Relaxed structures from a DFT study of P on N's site at the threading screw (c-type) dislocation in AlN (P63mc)

They can include metastable forms and reference structures, such as a clean host or a free molecule. Learned potentials proposed many of the starting structures, and made any amorphous part.

The defect in the dipole's cell (Al336N335P), relaxed in r2SCAN:
672
Lattice="17.0646 -18.8737 2.4891 20.2065 18.8737 -2.4891 0 0 9.9566" pbc="T T T"
N 26.639 11.699 -1.456
N 17.383 11.662 -1.34
N 23.544 11.715 -1.267
N 15.861 14.308 -1.348
N 20.454 11.702 -1.228
N 18.91 14.409 -1.138
N 22.003 14.416 -1.088
Al 14.235 9.862 -0.999
Al 26.662 9.896 -0.917
N 20.445 17.119 -0.857
Al 15.798 7.21 -0.809
Al 25.087 7.232 -0.779
Al 17.35 9.877 -0.764
Al 15.807 12.526 -0.829
Al 20.443 9.901 -0.667
Al 23.547 9.913 -0.717
Al 25.114 12.592 -0.71
Al 18.892 7.193 -0.64
Al 21.988 7.215 -0.626
Al 18.896 12.592 -0.646
Al 22.001 12.6 -0.604
Al 17.338 15.281 -0.565
Al 17.342 4.501 -0.537
Al 23.538 4.543 -0.503
Al 20.44 4.507 -0.443
Al 20.448 15.289 -0.436
Al 18.906 1.811 -0.197
Al 22.011 1.818 -0.171
Al 25.073 1.912 -0.22
N 4.911 4.511 -0.127
Al 1.796 0.891 0.035
Al 35.955 0.885 0.046
Al 17.329 -0.879 0.124
Al 20.452 -0.876 0.143
Al 4.893 0.888 0.058
Al 32.785 0.895 0.06
N 32.797 4.488 0.08
N 7.977 4.613 0.094
Al 14.134 -0.923 0.208
Al 23.577 -0.872 0.248
Al 7.935 0.93 0.234
N 9.333 2.073 0.163
N 28.15 -2.173 0.434
N 9.594 7.198 0.422
Al 15.778 -3.578 0.503
Al 6.447 3.596 0.467
N 29.654 4.44 0.564
N 11.156 4.495 0.598
N 11.15 9.874 0.587
Al 25.076 -3.635 0.673
Al 26.67 -1.197 0.674
Al 11.058 1.495 0.671
Al 31.274 3.492 0.719
N 29.811 -4.578 0.756
Al 12.674 -3.529 0.815
Al 7.972 6.342 0.817
N 12.705 7.19 0.781
N 28.169 7.192 0.802
Al 9.441 3.766 0.881
N 14.258 9.874 0.902
Al 26.606 -6.363 0.979
N 7.978 -4.476 1.025
N 12.872 1.953 1.046
N 26.625 9.887 0.983
Al 11.132 -6.281 1.149
Al 28.147 -3.832 1.146
N 31.505 -1.986 1.071
Al 29.76 -1.422 1.06
N 14.277 4.544 1.113
N 26.556 4.511 1.066
N 15.812 7.198 1.091
N 25.053 7.214 1.116
N 17.358 9.888 1.134
N 15.815 12.57 1.068
N 9.566 -1.733 1.195
Al 11.112 6.292 1.184
Al 29.755 6.253 1.17
N 20.439 9.904 1.234
N 23.527 9.915 1.183
N 25.087 12.607 1.191
Al 9.568 -8.984 1.267
Al 29.757 -6.358 1.331
N 4.898 -4.462 1.31
N 18.891 7.182 1.259
N 21.974 7.2 1.275
Al 12.67 8.981 1.346
N 18.901 12.61 1.254
N 21.991 12.615 1.295
N 17.355 15.314 1.331
N 27.817 1.681 1.389
N 17.34 4.468 1.362
N 23.51 4.496 1.397
Al 28.215 8.98 1.407
Al 8.015 -6.292 1.515
Al 9.567 -3.614 1.485
N 6.429 -1.766 1.498
N 34.403 -1.739 1.541
Al 28.111 3.583 1.458
N 20.428 4.478 1.458
Al 14.235 11.661 1.498
N 20.449 15.313 1.462
Al 31.35 -3.719 1.629
N 3.346 -1.759 1.626
N 15.77 1.743 1.599
Al 12.7 3.67 1.569
Al 14.232 6.333 1.592
Al 26.637 6.317 1.575
Al 15.789 8.992 1.634
Al 26.65 11.66 1.626
N 18.877 1.768 1.704
N 21.963 1.773 1.732
N 24.973 1.778 1.674
Al 25.094 9.004 1.683
Al 17.347 11.677 1.742
Al 15.796 14.357 1.723
Al 17.33 6.292 1.827
Al 18.891 8.988 1.799
Al 21.992 9.006 1.819
Al 20.443 11.696 1.849
Al 23.549 11.7 1.812
Al 6.467 -3.602 1.883
N 1.792 0.934 1.935
N 35.939 0.941 1.94
Al 15.768 3.601 1.933
Al 20.435 6.301 1.921
Al 23.536 6.319 1.854
Al 18.887 14.39 1.938
Al 3.354 -3.589 2.037
N 17.317 -0.931 2.02
N 20.446 -0.92 2.045
N 4.896 0.937 1.962
N 32.713 1.013 1.998
Al 25.072 3.635 1.989
Al 21.998 14.391 1.99
N 14.107 -0.977 2.13
Al 32.801 -0.901 2.143
N 7.939 0.944 2.097
Al 18.876 3.602 2.101
Al 21.978 3.613 2.121
Al 7.885 -0.884 2.2
N 23.575 -0.922 2.156
Al 10.681 -0.729 2.185
Al 29.235 0.564 2.155
Al 14.135 0.942 2.201
Al 20.439 17.079 2.22
N 15.737 -14.367 2.341
N 18.864 -14.369 2.287
N 18.884 -3.606 2.297
Al 1.792 -0.9 2.324
Al 4.89 -0.904 2.3
Al 35.949 -0.897 2.3
N 15.762 -3.617 2.399
N 22.001 -3.604 2.357
Al 26.381 0.823 2.424
Al 17.315 0.909 2.364
Al 20.419 0.917 2.423
N 10.965 0.988 2.426
N 6.467 3.624 2.372
N 17.311 -11.682 2.475
N 20.424 -11.674 2.472
N 18.875 -8.983 2.517
N 17.324 -6.295 2.498
N 20.437 -6.287 2.475
N 26.669 -1.032 2.483
Al 23.477 0.929 2.473
N 14.189 -11.679 2.625
N 23.521 -11.646 2.613
N 15.764 -8.999 2.605
N 21.981 -8.974 2.577
N 23.548 -6.3 2.607
N 25.103 -3.631 2.579
Al 3.347 1.788 2.634
N 31.272 3.687 2.638
N 14.211 -6.337 2.676
N 12.645 -3.681 2.721
Al 15.752 -1.768 2.744
Al 18.882 -1.778 2.707
Al 34.377 1.791 2.653
N 9.547 3.692 2.74
N 8.018 6.324 2.717
Al 17.307 -15.288 2.808
Al 20.413 -15.291 2.82
N 12.636 -8.991 2.84
N 25.098 -8.998 2.777
Al 21.996 -1.776 2.77
Al 6.429 1.787 2.753
Al 14.194 -15.291 2.922
N 11.059 -11.686 2.915
N 26.651 -6.333 2.879
N 29.756 -1.155 2.945
Al 4.901 4.487 2.949
Al 18.869 -12.594 3.001
Al 17.335 -4.477 2.985
Al 20.435 -4.473 2.965
N 28.198 -3.713 3.03
Al 25.079 -1.819 3.019
Al 9.49 1.845 3.036
Al 15.764 -12.593 3.072
Al 21.964 -12.587 3.073
Al 17.33 -9.896 3.122
Al 20.423 -9.886 3.111
Al 18.883 -7.181 3.084
Al 21.974 -7.179 3.143
N 11.084 -6.298 3.05
Al 23.526 -4.492 3.106
Al 32.874 4.537 3.123
N 11.152 6.271 3.085
N 29.722 6.323 3.067
Al 23.509 -9.875 3.249
N 9.527 -8.985 3.165
Al 15.791 -7.205 3.182
N 29.781 -6.326 3.23
Al 14.248 -4.539 3.171
Al 31.324 1.959 3.208
Al 7.971 4.518 3.225
N 12.701 8.965 3.247
Al 12.651 -12.596 3.284
Al 14.222 -9.893 3.278
Al 25.067 -7.208 3.347
Al 12.736 -1.959 3.313
N 28.026 3.76 3.343
N 28.185 9.007 3.308
Al 12.677 -7.202 3.446
N 7.955 -6.323 3.415
Al 26.598 -4.546 3.432
N 9.426 -3.72 3.355
N 14.26 11.662 3.395
Al 26.627 -9.89 3.511
N 31.339 -3.614 3.518
Al 28.21 -1.894 3.478
N 12.668 3.515 3.467
N 14.244 6.265 3.486
N 26.586 6.371 3.472
Al 9.559 7.184 3.493
N 15.805 8.969 3.532
N 26.631 11.686 3.527
Al 11.113 -9.902 3.562
Al 11.103 -4.51 3.643
Al 29.713 4.531 3.596
N 25.068 9.022 3.581
N 17.369 11.671 3.638
N 15.843 14.355 3.611
Al 28.184 -7.211 3.651
N 29.567 1.432 3.679
Al 11.069 4.487 3.695
N 17.344 6.265 3.725
N 18.902 8.976 3.697
N 21.987 9 3.719
Al 11.117 9.876 3.666
N 23.541 11.717 3.711
Al 9.564 -7.206 3.796
Al 29.745 -4.546 3.84
N 6.428 -3.569 3.792
N 10.971 -1.381 3.786
N 15.785 3.559 3.823
N 20.436 6.279 3.82
N 23.517 6.302 3.753
N 20.452 11.7 3.75
N 18.909 14.401 3.84
N 3.337 -3.562 3.936
N 25.04 3.605 3.879
Al 12.657 7.18 3.87
Al 28.207 7.218 3.878
N 22.005 14.416 3.891
N 7.908 -0.867 4.047
N 32.822 -0.828 4.047
N 18.883 3.574 3.998
N 21.971 3.583 4.019
Al 14.223 9.871 3.98
Al 7.966 -4.589 4.139
N 14.13 0.863 4.116
Al 26.656 9.891 4.064
Al 15.793 12.556 4.137
N 20.459 17.113 4.121
Al 9.291 -2.054 4.187
Al 31.181 -1.798 4.17
N 1.792 -0.87 4.223
N 4.881 -0.87 4.2
N 35.955 -0.865 4.195
Al 27.925 2.105 4.179
Al 14.194 4.481 4.166
Al 26.581 4.638 4.165
Al 15.772 7.184 4.168
Al 25.076 7.248 4.2
Al 17.337 9.877 4.211
N 17.316 0.877 4.256
N 20.434 0.888 4.322
N 26.514 0.909 4.252
Al 12.461 1.761 4.277
Al 18.878 7.191 4.336
Al 20.438 9.899 4.312
Al 23.542 9.917 4.262
Al 18.893 12.586 4.332
Al 25.113 12.594 4.268
Al 4.898 -4.493 4.389
N 23.519 0.903 4.374
Al 17.31 4.493 4.438
Al 21.981 7.214 4.352
Al 21.999 12.6 4.374
Al 17.342 15.271 4.415
N 3.384 1.817 4.534
N 34.471 1.851 4.542
Al 20.425 4.508 4.534
Al 23.522 4.536 4.471
Al 20.451 15.286 4.541
Al 6.43 -1.803 4.632
N 15.82 -1.821 4.64
N 18.913 -1.804 4.607
Al 34.363 -1.793 4.592
Al 15.711 1.801 4.619
N 20.421 -15.255 4.721
N 17.306 -15.249 4.707
Al 3.342 -1.799 4.711
N 22.033 -1.796 4.671
N 6.52 1.811 4.654
N 14.186 -15.234 4.816
Al 18.863 1.812 4.776
Al 21.97 1.833 4.832
Al 25.058 1.877 4.79
N 18.875 -12.57 4.901
N 17.347 -4.5 4.885
N 20.46 -4.487 4.866
N 25.172 -1.783 4.912
N 9.706 1.853 4.894
N 4.939 4.503 4.851
N 15.759 -12.563 4.972
N 21.983 -12.567 4.974
N 17.332 -9.888 5.021
N 20.438 -9.877 5.012
N 18.894 -7.186 4.985
N 22.003 -7.179 5.044
N 23.578 -4.486 5.008
Al 1.821 0.893 5.012
Al 4.934 0.885 5.047
Al 36.001 0.899 5.007
N 32.914 4.644 5.019
Al 17.303 -17.081 5.107
N 23.541 -9.873 5.148
N 15.796 -7.22 5.08
N 14.277 -4.608 5.068
N 12.92 -2.069 5.148
Al 17.359 -0.88 5.093
Al 20.456 -0.874 5.121
Al 32.98 0.93 5.114
N 31.581 2.106 5.052
N 8.058 4.512 5.116
N 12.644 -12.528 5.173
N 14.21 -9.869 5.176
N 25.108 -7.2 5.244
Al 14.314 -0.926 5.233
Al 23.561 -0.854 5.23
Al 8.129 0.922 5.162
N 12.653 -7.197 5.348
N 26.668 -4.512 5.318
Al 15.761 -14.387 5.422
Al 18.867 -14.39 5.365
N 26.66 -9.894 5.409
Al 18.899 -3.572 5.377
Al 22.001 -3.565 5.44
N 28.321 -1.755 5.416
N 9.607 7.189 5.39
N 11.088 -9.875 5.462
N 28.22 -7.21 5.549
N 11.093 -4.493 5.544
Al 15.801 -3.593 5.466
Al 26.695 -0.776 5.483
Al 29.877 1.505 5.537
Al 6.474 3.579 5.462
N 29.727 4.581 5.484
Al 17.327 -11.692 5.553
Al 20.422 -11.685 5.55
Al 18.883 -8.982 5.595
Al 17.345 -6.283 5.573
Al 20.44 -6.27 5.555
Al 11.185 -1.502 5.642
N 11.179 4.493 5.588
N 11.15 9.874 5.564
Al 14.225 -11.673 5.696
Al 23.509 -11.672 5.701
Al 15.794 -9 5.684
Al 21.976 -8.973 5.658
N 9.537 -7.188 5.697
Al 23.54 -6.273 5.688
N 29.785 -4.523 5.729
Al 25.102 -3.559 5.671
Al 14.271 -6.346 5.767
Al 12.804 -3.769 5.85
Al 9.577 3.521 5.804
Al 31.418 3.829 5.751
Al 8.013 6.288 5.787
N 12.7 7.181 5.766
N 28.173 7.237 5.782
Al 12.675 -8.991 5.917
Al 25.077 -8.991 5.856
N 14.254 9.869 5.877
Al 11.111 -11.675 5.989
Al 26.633 -6.3 5.956
N 7.965 -4.541 6.043
Al 28.193 -3.58 6.039
N 9.375 -1.953 6
N 28.149 2.061 5.99
N 14.266 4.477 6.048
N 26.559 4.617 6.037
N 26.633 9.921 5.964
N 15.83 12.542 6.035
Al 11.129 -6.297 6.113
N 31.351 -1.823 6.117
N 15.804 7.179 6.063
N 25.051 7.25 6.096
N 17.359 9.874 6.109
Al 9.569 -8.984 6.241
N 12.688 1.73 6.212
Al 11.11 6.274 6.174
Al 29.775 6.338 6.165
N 18.893 7.18 6.236
N 20.44 9.904 6.212
N 23.526 9.928 6.16
N 18.905 12.603 6.233
N 25.097 12.622 6.167
Al 29.736 -6.31 6.312
N 4.897 -4.458 6.288
N 17.343 4.472 6.341
N 21.975 7.206 6.251
Al 12.67 8.975 6.324
N 21.995 12.619 6.274
N 17.365 15.3 6.322
N 20.44 4.479 6.435
N 23.522 4.508 6.368
Al 28.22 9.016 6.391
N 20.458 15.312 6.44
Al 8.008 -6.332 6.517
Al 9.543 -3.676 6.514
Al 31.319 -3.649 6.541
N 34.426 -1.775 6.494
N 6.475 -1.739 6.529
N 15.825 1.772 6.522
Al 12.679 3.611 6.502
Al 28.189 3.811 6.47
Al 14.226 6.291 6.545
Al 14.236 11.657 6.465
N 3.362 -1.757 6.612
Al 26.635 6.382 6.582
Al 15.785 8.98 6.605
Al 26.671 11.702 6.606
Al 29.857 -0.993 6.736
N 18.909 1.773 6.677
N 22.028 1.786 6.729
N 25.193 1.83 6.693
Al 25.096 9.034 6.666
Al 17.356 11.658 6.718
Al 15.827 14.299 6.708
Al 17.332 6.293 6.804
Al 23.541 6.333 6.828
Al 18.894 8.984 6.776
Al 21.994 9.011 6.797
Al 20.449 11.696 6.828
Al 23.556 11.711 6.79
Al 6.472 -3.597 6.862
N 1.83 0.933 6.912
N 4.945 0.938 6.942
N 36.019 0.939 6.91
Al 15.777 3.606 6.91
Al 20.439 6.302 6.898
Al 18.901 14.383 6.919
N 17.341 -17.048 7.004
Al 3.358 -3.588 7.019
N 17.362 -0.928 6.999
N 20.473 -0.914 7.021
N 33.04 0.925 6.967
Al 25.112 3.694 6.955
Al 22.009 14.394 6.968
Al 8.105 -0.942 7.145
N 14.31 -0.944 7.1
N 23.597 -0.891 7.121
Al 32.889 -0.904 7.12
N 8.151 0.981 7.081
Al 18.888 3.606 7.076
Al 21.999 3.624 7.107
Al 11.583 0.703 7.189
N 30.126 0.779 7.179
Al 14.373 0.881 7.214
Al 20.455 17.079 7.197
N 15.77 -14.352 7.322
N 18.884 -14.367 7.266
N 18.901 -3.602 7.277
N 22.017 -3.587 7.339
Al 1.808 -0.9 7.302
Al 4.926 -0.903 7.284
Al 35.967 -0.901 7.266
Al 17.364 0.913 7.338
Al 26.979 1.306 7.279
N 15.786 -3.618 7.372
N 11.273 -1.014 7.414
Al 20.467 0.922 7.397
Al 23.619 0.958 7.418
N 6.49 3.62 7.357
N 17.328 -11.674 7.453
N 20.439 -11.675 7.452
N 18.886 -8.981 7.496
N 17.336 -6.294 7.474
N 20.448 -6.284 7.455
N 26.761 -0.674 7.458
N 23.547 -11.674 7.598
N 14.224 -11.629 7.597
N 15.779 -8.982 7.584
N 21.995 -8.975 7.557
N 23.562 -6.277 7.587
N 25.141 -3.549 7.561
Al 3.378 1.787 7.609
N 31.316 3.71 7.601
N 14.23 -6.32 7.668
N 12.701 -3.697 7.71
Al 18.913 -1.773 7.689
Al 6.504 1.769 7.689
Al 34.501 1.791 7.673
Al 31.534 1.857 7.688
N 9.607 3.676 7.709
N 8.032 6.332 7.678
Al 17.328 -15.284 7.788
Al 20.433 -15.291 7.798
N 12.647 -8.969 7.818
N 25.104 -8.997 7.753
N 26.655 -6.323 7.848
Al 15.824 -1.784 7.766
Al 22.028 -1.755 7.75
Al 14.225 -15.263 7.891
N 11.086 -11.638 7.896
Al 20.452 -4.467 7.943
N 28.207 -3.661 7.923
Al 25.166 -1.679 7.928
Al 4.914 4.479 7.93
Al 15.78 -12.577 8.046
Al 18.881 -12.591 7.979
N 11.089 -6.27 8.015
Al 17.351 -4.479 7.96
Al 12.765 -1.855 8.025
Al 21.978 -12.595 8.054
Al 17.339 -9.889 8.101
Al 20.433 -9.885 8.09
N 9.533 -8.954 8.144
Al 18.893 -7.179 8.062
Al 21.988 -7.172 8.119
Al 23.557 -4.453 8.074
Al 32.885 4.522 8.142
N 11.157 6.291 8.075
N 29.736 6.301 8.067
Al 23.523 -9.89 8.225
Al 15.805 -7.194 8.168
N 29.771 -6.316 8.21
Al 14.278 -4.521 8.199
Al 8 4.531 8.155
N 12.708 8.97 8.224
Al 12.704 -12.509 8.274
Al 14.239 -9.862 8.259
Al 25.074 -7.204 8.318
Al 9.521 1.952 8.289
N 28.089 3.725 8.284
N 28.186 9 8.29
Al 12.683 -7.183 8.42
N 7.994 -6.26 8.412
Al 26.623 -4.528 8.367
N 31.397 -3.712 8.433
N 9.577 -3.521 8.412
N 12.822 3.715 8.371
N 14.286 6.319 8.447
N 14.279 11.641 8.366
Al 11.122 -9.866 8.545
Al 26.629 -9.899 8.486
N 26.592 6.343 8.474
Al 9.561 7.185 8.476
N 15.822 8.979 8.506
Al 28.182 -7.21 8.629
Al 11.174 -4.493 8.643
Al 28.152 -1.931 8.553
N 29.855 -1.274 8.617
Al 29.714 4.467 8.607
N 25.074 9.019 8.562
Al 11.118 9.862 8.644
Al 11.143 4.502 8.655
N 17.359 6.272 8.706
N 23.519 6.304 8.726
N 18.911 8.974 8.676
N 21.99 9.001 8.697
Al 9.581 -7.178 8.789
Al 29.754 -4.528 8.8
N 6.457 -3.553 8.754
N 11.286 1.363 8.781
N 15.818 3.571 8.82
N 25.046 3.617 8.848
N 20.445 6.278 8.798
Al 12.675 7.191 8.837
N 3.353 -3.56 8.917
Al 28.213 7.198 8.86
N 32.906 -0.872 8.998
N 18.905 3.573 8.975
N 21.99 3.583 9.005
Al 8.045 -4.478 9.1
N 8.116 -0.861 9.058
Al 29.795 0.576 9.13
N 14.353 0.863 9.061
Al 26.67 4.545 9.124
Al 31.472 -2.01 9.183
Al 9.779 -1.761 9.21
N 1.809 -0.871 9.201
N 4.932 -0.869 9.177
N 35.976 -0.868 9.167
N 17.377 0.878 9.237
Al 12.963 2.045 9.192
Al 14.277 4.585 9.166
N 20.467 0.884 9.294
N 23.59 0.885 9.311
Al 4.926 -4.479 9.365
N 3.35 1.817 9.508
Al 6.532 -1.795 9.551
N 18.896 -1.801 9.591
Al 34.411 -1.798 9.593
N 6.439 1.828 9.584
N 31.223 1.785 9.574
N 34.381 1.812 9.575
N 20.436 -15.255 9.698
N 17.323 -15.25 9.69
Al 3.373 -1.796 9.681
N 15.75 -1.806 9.667
N 22.032 -1.792 9.654
Al 15.82 1.806 9.66
N 14.208 -15.242 9.799
N 20.449 -4.486 9.844
N 25.138 -1.851 9.838
P 27.361 0.935 9.78
N 15.763 -12.557 9.947
N 18.878 -12.568 9.879
N 17.324 -4.491 9.863
N 12.571 -1.857 9.881
N 21.987 -12.573 9.954
N 17.325 -9.878 10.001
N 20.434 -9.878 9.99
N 18.883 -7.182 9.964
N 21.991 -7.186 10.018
N 23.554 -4.511 9.974
Al 17.345 -17.083 10.09
N 23.535 -9.882 10.122
N 15.772 -7.191 10.066
N 14.202 -4.512 10.09
N 12.659 -12.536 10.175
N 14.208 -9.865 10.159
N 25.087 -7.232 10.217
Al 18.878 -14.388 10.343
N 12.639 -7.188 10.319
N 26.632 -4.613 10.272
Al 15.773 -14.38 10.395
N 11.088 -9.875 10.443
N 26.658 -9.899 10.387
Al 18.886 -3.572 10.354
Al 21.993 -3.571 10.412
Al 17.328 -11.686 10.53
Al 20.424 -11.686 10.528
N 28.218 -7.229 10.531
Al 20.432 -6.27 10.531
N 11.073 -4.495 10.536
Al 18.88 -8.979 10.573
Al 21.972 -8.978 10.632
Al 17.334 -6.274 10.555
Al 14.232 -11.67 10.685
Al 23.513 -11.678 10.67
Al 15.784 -8.983 10.665
N 9.54 -7.182 10.686
Al 14.231 -6.293 10.741
Al 23.526 -6.293 10.661
Al 25.067 -9.01 10.833
Al 12.672 -8.982 10.897
Al 11.113 -11.681 10.975
N 17.303 -17.056 11.991
